Calculated properties

- InGaZnO4 (amorphous, quench rate = 3 K/ps), In atom (bonded to 5 O; to 6 O without the defect; 3.60 Å from the defect) at interstitial H (charge -1; as a hydroxyl; nearest metals Ga at 2.4 Å, Ga at 2.5 Å, Zn at 2.5 Å, Ga at 2.8 Å and In at 2.8 Å): HSE06 on r2SCAN geometries (remark: such values missed their lab check, which had only other elements; a learned potential made the glass; the structure isn't a minimum in HSE06; metals trap two of the electrons, and in HSE06 such forms are almost never as stable as charge +1; includes a lasting rearrangement of the glass; the sign means little, as η is near 1) quadrupole coupling C_Q of ¹¹⁵In -146 MHz